Simulation summary

Formula	Symmetry	System	Theory	Result
ScSbO4	P21/c	at 600 K	DFT (r2SCAN)	lattice thermal conductivity along the a axis 9.3 W/(m K); b-axis lattice thermal conductivity 9.2 W/(m K); c-axis lattice thermal conductivity 11 W/(m K)
rhombohedral LaNiO3	-	-	r²SCAN+U	1D u_rms(La) at 0 K 0.033 angstrom; 1D u_rms(Ni) at 0 K 0.034 angstrom; 1D u_rms(O) at 0 K 0.060 angstrom
monoclinic NaO6Si2V	C2/c, No. 15	-	r²SCAN+U	specific isochoric heat capacity c_v at T = 298 K 0.728 J g⁻¹ K⁻¹
orthorhombic CuOSc3	Cmcm, No. 63	-	DFT (r2SCAN)	1D u_rms(Sc) at 298 K 0.078 angstrom; 1D u_rms(Cu) at 298 K 0.095 angstrom; 1D u_rms(O) at 298 K 0.080 angstrom
tetragonal BaLa2O5Pt	P4/mbm, No. 127	-	DFT (r2SCAN)	E_hull 0.0 meV/atom; cohesive energy 6.21 eV atom⁻¹; theoretical density 8.08 g/cm^3; E_form (SOC) -2.901 eV atom⁻¹
Mn3Al10	P63/mmc	at 600 K	DFT (r2SCAN)	cubic anharmonic force as a percentage of the harmonic force at classical thermal displacements 21; four-phonon share of heat-carrying phonon scattering in per cent 10; wave-like tunneling share of κ_L in percent 16
monoclinic H4LaNO8S2	P2_1/m, No. 11	-	DFT (r2SCAN)	average high-frequency dielectric constant ε_∞ 2.70
V3GaC	Cmcm	-	DFT (r2SCAN)	superconducting critical temperature T_c at μ* = 0.10 3.1 K; superconducting critical temperature T_c at μ* = 0.16 0.97 K